Computed values

Task: estimate the PBEsol result for GaAlB$_{2}$N$_{4}$ in Cm (Cm order with 46% unlike pairs).
Answer: E$_{rel}$ (reference: Cm ordering, 54% unlike pairs) 50.55 meV/atom

Q: What does PET-MAD-S 1.6 (machine-learned potential) give for InAl$_{2}$GaAs$_{3}$Sb in P1 (P1 order with 54% unlike pairs)?
A: The E$_{rel}$ (reference: Cm ordering, 54% unlike pairs) is -5.560 meV/atom.